Relaxed structures from a DFT study of the gas-phase protolysis RuOF4 + CH3CH(CH3)OH → RuO(CH3CH(CH3)O)F3 + HF

They can include metastable forms and fragments. Learned potentials proposed many of the starting structures.

A free molecule (3 C, 3 F, 7 H, 2 O and 1 Ru atoms, singlet), relaxed in ωB97X-D3(BJ):
16
pbc="F F F"
Ru -1.866 0.846 0.821
C 0.912 -1.088 -1.528
H 0.276 -0.959 -2.415
H 1.964 -0.967 -1.829
H 0.772 -2.109 -1.14
C 0.566 -0.057 -0.463
H 0.689 0.957 -0.869
C 1.373 -0.215 0.816
H 1.111 0.557 1.554
H 2.446 -0.114 0.595
H 1.202 -1.21 1.257
O -0.844 -0.271 -0.191
F -0.608 2.174 0.483
F -3.02 2.199 0.352
F -3.229 -0.232 0.187
O -1.743 0.487 2.37

A free molecule (3 C, 3 F, 7 H, 2 O and 1 Ru atoms, triplet), relaxed in ωB97X-D3(BJ):
16
pbc="F F F"
Ru 0.125 -2.117 -0.696
C 0.886 1.314 1.287
H 0.359 2.082 1.874
H 1.629 1.81 0.646
H 1.409 0.642 1.983
C -0.123 0.548 0.448
H -0.843 0.019 1.09
C -0.853 1.392 -0.58
H -1.552 0.775 -1.163
H -1.433 2.175 -0.067
H -0.137 1.878 -1.261
O 0.652 -0.471 -0.262
F 1.809 -2.447 -1.422
F -0.595 -2.739 -2.243
F -1.633 -1.678 -0.18
O 0.3 -3.185 0.545

The reactants' complex (3 C, 4 F, 8 H, 2 O and 1 Ru atoms, singlet), relaxed in ωB97X-D3(BJ):
18
pbc="F F F"
Ru 2.4 -0.565 -0.273
F 2.717 1.251 -0.241
F 2.579 -0.536 1.578
F 1.364 -2.098 -0.064
F 1.461 -0.259 -1.834
O 3.779 -1.178 -0.756
C -1.891 -0.352 0.977
H -2.026 0.492 1.673
H -2.863 -0.566 0.51
H -1.59 -1.247 1.546
C -0.867 -0.012 -0.093
H -0.72 -0.88 -0.754
C -1.225 1.215 -0.911
H -0.417 1.453 -1.617
H -1.387 2.084 -0.254
H -2.146 1.029 -1.484
O 0.42 0.248 0.544
H 0.411 -0.078 1.453
